1. K2Li3Br5 in #12: PBEsol compression modulus 17 GPa